Calculated properties

orthorhombic ordered In0.4Ga0.6Sb (100) in Imm2, orthorhombic, 8.9 Å thin film / r2SCAN / γ_surf 0.49 J/m2
orthorhombic Nb6AsP5 (010) in Imm2, orthorhombic, 5.0 Å thin film / r2SCAN (remark: doubtful: it includes the strain energy of another functional's geometry) / γ_surf 2.92 J/m2
Sn2Ge3SeTe4 in Cm, (010) surface, 8.5 Å film / PBEsol / γ_surf 0.29 J/m2
cubic MoTi (110) in Pm-3m, cubic, 6.6 Å thin film / WC (remark: doubtful: it includes the strain energy of another functional's geometry) / γ_surf 2.44 J/m2
tetragonal silver indium selenide (110), 10.7 Å thin film / PET-MAD-S 1.6 (machine-learned potential) / γ_surf 0.33 J/m2
TiMoAl4 in P2/m, (100) surface, 12.2 Å film / PBE / γ_surf 1.62 J/m2
tetragonal Co2PdNi2 (110) in I4mm, tetragonal, 3.5 Å thin film / vdW-DF-cx (remark: doubtful: it includes the strain energy of another functional's geometry) / γ_surf 2.69 J/m2
bcc iron (110) in Im-3m, cubic, 8.0 Å thin film / BLYP / γ_surf 1.95 J/m2; vs measured: Fe (bcc, Im-3m): mean surface energy = 2.1 J/m²
cubic CoNi (001) in Fd-3m, cubic, 3.5 Å thin film / CHGNet 0.3.0 (machine-learned potential) / γ_surf 1.92 J/m2
defect stannite ZnIn2Se4 in I-42m, (101) surface, 15.3 Å film / PBE+D3 (remark: doubtful: it includes the strain energy of another functional's geometry) / γ_surf 0.61 J/m2
rhombohedral CsBiF6 (cesium hexafluorobismuthate) in R-3, rhombohedral, (11-20) face, 4.1 Å thin film / r2SCAN+rVV10 (remark: doubtful: it includes the strain energy of another functional's geometry) / γ_surf 0.16 J/m2
LiBeAs in P4/nmm, (001) surface, 18.2 Å film / PBEsol (remark: doubtful: it includes the strain energy of another functional's geometry) / γ_surf 0.36 J/m2
orthorhombic ZrTiN (100) in Cmmm, orthorhombic, 3.5 Å thin film / PET-MAD-S 1.6 (machine-learned potential) / γ_surf 2.17 J/m2
cubic Na2CdPb (110) in F-43m, cubic, 5.3 Å thin film / r2SCAN+SOC (remark: doubtful: it includes the strain energy of another functional's geometry) / γ_surf 0.32 J/m2
ReTe2 in Pa-3, (001) surface, 9.8 Å film / MACE-MPA-0 (machine-learned potential) / γ_surf 0.63 J/m2
Al (aluminum), (111) face, 9.2 Å thin film / r2SCAN / γ_surf 0.95 J/m2; vs measured: Al (fcc, Fm-3m): mean surface energy = 1.14 J/m²